Simulation summary

TaO2At in Cmcm by r²SCAN+rVV10 → exfoliation energy 19.1 meV/Å², exfoliation energy 35 meV/atom, layer ionisation energy 4.88 eV
HfZr3Ru4 in R-3m, (10-11) slab, Zr termination above Ru, Zr, Ru and Hf by r2SCAN → work function 3.25 eV
B0.867Ni0.133As in F-43m, random alloy by r2SCAN → volume 14.2 Å³ per atom
Bi12GeO20 in I23, Va_Ge center by HSE06 → transition level above valence band (+1/-1) 1.46 eV, transition level below conduction band (+1/-1) 2.17 eV, transition level above valence band (-1/-4) 1.47 eV, transition level below conduction band (-1/-4) 2.15 eV
Y5Cu2Te in I4/mcm, Va_Cu⁰ center, in the copper-rich limit by r2SCAN → unrelaxed formation energy 1.62 eV, change of net moment 0.0 μB
Cu2HgGe0.867Sn0.133S4 in I-42m, random mixed crystal by HSE06 → theoretical gap bowing 0.05 eV
BaSrCaMgSi2O8 in P3m1, (11-20) slab, 2 O termination above BaSrCaMgSi2O4, from the bulk band edges by HSE06 → electron affinity 0.46 eV
MgCd3Te4 in P-43m, Al on Mg's site, in the growth that favours it most by r²SCAN+rVV10 with HSE06 band edges → formation energy with Fermi level at valence band top (charge +1) -1.10 eV, formation energy with Fermi level at valence band top (charge 0) 0.88 eV, formation energy with Fermi level at valence band top (charge -1) 3.62 eV